DFT results

Within SevenNet-l3i5+D3(BJ) (machine-learned potential), the (0 0 1) facet of orthorhombic Ca₂MgO₃ (Immm) (19.5 Å film) is found to have a specific surface energy of 1.72 J/m^2.
Within r2SCAN, the (1 1 0) facet of tetragonal ScRuIn (I4mm) (11.8 Å film) is found to have a specific surface energy of 1.55 J/m^2.
Within PET-OMat-S (machine-learned potential), the (101̄0) facet of trigonal Y₃Ag₂Al (P3̄m1) (17.5 Å film) is found to have a specific surface energy of 0.98 J/m^2.
The (10-10) surface of Ba2Pt6GeAs (R-3m) (7.7 Å film) was studied in PBEsol, where its specific surface energy equals 1.07 J/m^2.
Within PBEsol, the (100) surface of BaZnP (C2/m) (11.4 Å film) is found to have a specific surface energy of 0.71 J/m^2.
The (1 1 0) facet of cubic WCr (Pm3̄m) (8.5 Å film) was studied in PBEsol, where its specific surface energy equals 3.54 J/m^2.
The (1 0 0) facet of tetragonal Ti₂RuB₂ (P4/mbm) (5.8 Å film) was studied in SevenNet-l3i5 (machine-learned potential), where its specific surface energy equals 2.89 J/m^2.
The (101) surface of Zn2GeTe4 (I-42m) (5.3 Å film) was studied in PBEsol, where its specific surface energy equals 0.27 J/m^2.
Within MACE-MPA-0 (machine-learned potential), the (1 1 0) facet of orthorhombic Mg₄La₂NiAu (Amm2) (9.7 Å film) is found to have a specific surface energy of 1.00 J/m^2.
Within GAM, the (101̄0) facet of trigonal Sr₂Ni₄GeSi (P3̄m1) (3.5 Å film) (remark: doubtful: it includes the strain energy of another functional's geometry) is found to have a specific surface energy of 1.25 J/m^2.
Within HSE06, the (0 1 0) facet of monoclinic KCNSe (P2₁/c) (11.2 Å film) is found to have a specific surface energy of 0.10 J/m^2.
The (11-20) surface of CrCdO6I (P312) (10.2 Å film) was studied in PBEsol (remark: not the ground state), where its specific surface energy equals 0.33 J/m^2.
The (1 0 1) facet of tetragonal Ru₂CoAl₃ (P4/mmm) (8.4 Å film) was studied in HSE06 (remark: doubtful: it includes the strain energy of another functional's geometry), where its specific surface energy equals 2.40 J/m^2.
The (112̄0) facet of rhombohedral CaMgAu₂ (R3̄m) (7.0 Å film) was studied in PET-OMAD-S (machine-learned potential), where its specific surface energy equals 0.84 J/m^2.
The (1 1 0) facet of tetragonal Ti₄MoIr₅ (P4/mmm) (8.1 Å film) was studied in LDA (remark: doubtful: it includes the strain energy of another functional's geometry), where its specific surface energy equals 3.16 J/m^2.
The (0001) facet of hexagonal Mg₄Zn₃ (P6₃/m) (9.2 Å film) was studied in MACE-MPA-0 (machine-learned potential), where its specific surface energy equals 0.58 J/m^2.
Within HSE12, the (11-20) surface of FeCo5Pd2 (P3m1) (3.8 Å film) (remark: doubtful: it includes the strain energy of another functional's geometry) is found to have a specific surface energy of 1.59 J/m^2.
Within PET-OMat-S (machine-learned potential), the (1 0 1) facet of tetragonal Ti₂VGe₂ (P4/mbm) (9.3 Å film) is found to have a specific surface energy of 1.98 J/m^2.
Within SOGGA, the (101̄1) facet of rhombohedral Ni₆Zn₈Ga (R3̄) (11.1 Å film) (remark: doubtful: it includes the strain energy of another functional's geometry) is found to have a specific surface energy of 1.66 J/m^2.
The (1 1 0) facet of monoclinic Mg₃ZnAl (C2/m) (8.3 Å film) was studied in PBEsol, where its specific surface energy equals 0.81 J/m^2.
Within HSE06, the (1 1 0) facet of monoclinic SrSbS₂I (P2₁/m) (8.4 Å film) (remark: doubtful: the cells may differ in a second way, such as a distortion that only some of them made, so their differences needn't come from the stated change) is found to have a specific surface energy of 0.10 J/m^2.
Within LDA, the (10-10) surface of CrGe (P6/mmm) (14.3 Å film) (remark: doubtful: it includes the strain energy of another functional's geometry) is found to have a specific surface energy of 2.11 J/m^2.
The (1 1 1) facet of cubic VCr (Fd3̄m) (10.0 Å film) was studied in r2SCAN+rVV10, where its specific surface energy equals 3.85 J/m^2.
Within LDA, the (0 1 0) facet of orthorhombic Mg₂YAu (Cmcm) (15.2 Å film) (remark: doubtful: it includes the strain energy of another functional's geometry) is found to have a specific surface energy of 1.14 J/m^2.
Within r2SCAN+D3(BJ)-ATM, the (001) surface of Ag6Al (C2/m) (12.6 Å film) is found to have a specific surface energy of 1.34 J/m^2.
Within r2SCAN+rVV10, the (100) surface of NbPd4 (I4/m) (12.5 Å film) is found to have a specific surface energy of 2.46 J/m^2.
The (101̄0) facet of rhombohedral NbMo₆ (R3̄) (10.2 Å film) was studied in HSE12s (remark: doubtful: it includes the strain energy of another functional's geometry), where its specific surface energy equals 3.38 J/m^2.
The (101̄0) facet of hexagonal Cd₃S₂Se (P6₃mc) (3.6 Å film) was studied in PBEsol, where its specific surface energy equals 0.30 J/m^2.
The (0 1 0) facet of orthorhombic TaMoSi (Ima2) (12.0 Å film) was studied in r2SCAN+SOC (remark: doubtful: it includes the strain energy of another functional's geometry), where its specific surface energy equals 3.12 J/m^2.
Within SevenNet-l3i5 (machine-learned potential), the (1 0 0) facet of orthorhombic IrPdGe₂ (Pmn2₁) (7.3 Å film) is found to have a specific surface energy of 0.86 J/m^2.
Within PBEsol, the (1 0 0) facet of tetragonal LaRhPF (P4/nmm) (9.7 Å film) is found to have a specific surface energy of 1.22 J/m^2.
The (112̄0) facet of hexagonal SrIn₂N₂ (P6₃/mmc) (3.5 Å film) was studied in PBEsol, where its specific surface energy equals 0.83 J/m^2.